Compound & Symmetry & System & Method & Remark & Result \\
\hline
monoclinic HfO2 & P21/c & Lu on Hf's site next to Sn on Hf's site, in its lowest form at each charge & HSE06 & not checked against measurements & minimum principal component of the elastic dipole tensor, charge state -1, Fermi level at the valence band maximum (positive for expansion) 3.4 eV; intermediate principal value of the force dipole tensor (elastic dipole, positive for dilation of the crystal) in the -1 charge state, E$_{F}$ at the valence band top 6.1 eV; largest principal value of the elastic dipole tensor in charge state -1 with the Fermi level at the VBM (positive for lattice expansion) 13.7 eV \\
4H-silicon carbide & - & complex of a carbon self-interstitial and an aluminum dopant on a silicon site, charge-state-specific ground-state geometry & r2SCAN & not checked against measurements & minimum principal component of the elastic dipole tensor, charge state -1, Fermi level at the valence band maximum (positive for expansion) 12.4 eV; intermediate principal value of the force dipole tensor (elastic dipole, positive for dilation of the crystal) in the -1 charge state, E$_{F}$ at the valence band top 18.9 eV; largest principal value of the elastic dipole tensor in charge state -1 with the Fermi level at the VBM (positive for lattice expansion) 29.8 eV \\
alpha-Al2O3 & R-3c & Ca on Al's site next to interstitial H, in its lowest form at each charge & r2SCAN & the supercell may bias an open shell's anisotropy; not checked against measurements & minimum principal component of the elastic dipole tensor, charge state +1, Fermi level at the valence band maximum (positive for expansion) 17.1 eV; intermediate principal value of the force dipole tensor (elastic dipole, positive for dilation of the crystal) in the +1 charge state, E$_{F}$ at the valence band top 23.9 eV; largest principal value of the elastic dipole tensor in charge state +1 with the Fermi level at the VBM (positive for lattice expansion) 27.7 eV \\
sinoite (disilicon dinitride oxide) & - & complex of antisite nitrogen on the oxygen sublattice and a carbon dopant on a nitrogen site, charge-state-specific ground-state geometry & r2SCAN & the supercell may bias an open shell's anisotropy; not checked against measurements & minimum principal component of the elastic dipole tensor, charge state -1, Fermi level at the valence band maximum (positive for expansion) 5.9 eV; intermediate principal value of the force dipole tensor (elastic dipole, positive for dilation of the crystal) in the -1 charge state, E$_{F}$ at the valence band top 9.1 eV; largest principal value of the elastic dipole tensor in charge state -1 with the Fermi level at the VBM (positive for lattice expansion) 11.1 eV \\